Computed values

| crystal | symmetry | method | result |
|---|---|---|---|
| ScNiRuAl | No. 216 | r2SCAN | wavelength of the reflectance dip 500 nm; R$_{min}$ at the reflectivity dip 40 % |
| Sc3As2 | Pnma | r2SCAN | number of electrons in occupied 3d states per Sc atom 1.9; occupied Sc 3d band center relative to the Fermi level -2.09 eV; number of electrons in occupied 4s states per As atom 1.6; occupied As 4s band center relative to the Fermi level -11.50 eV; number of electrons in occupied 4p states per As atom 4.1; occupied As 4p band center relative to the Fermi level -3.49 eV |
| C10H14Cl3NO5 | P21 | r2SCAN+rVV10 | density of states effective mass for electrons 6.1 m_e; effective DOS N$_c$ (T = 300 K) 3.8e+20 cm⁻³; gap to the next-higher conduction band 0.00 eV; m$_h$ 13 m_e; hole DOS effective mass 13 m_e; valence-band effective DOS at 300 K 1.2e+21 cm⁻³ |
| IrCuGa3 | C2/m | r2SCAN | ΔE$_f$ -0.30 eV/atom |